Simulation summary

According to r2SCAN meta-GGA, a Zn atom (bonded to 4 O; 3.35 Å from the defect) at an O vacancy holding one H (charge +1; as H on metal; the missing O was bonded to 1 In and 2 Ga; nearest metals Ga at 1.9 Å, Ga at 2.1 Å, In at 2.3 Å, Zn at 2.8 Å and Zn at 3.1 Å) in am-InGaZnO4 (remark: such values missed their lab check; a learned potential made the glass; includes a lasting rearrangement of the glass) has an electric quadrupole interaction constant C_Q(⁶⁷Zn) of 21.3 MHz and an electric field gradient asymmetry parameter of 0.19.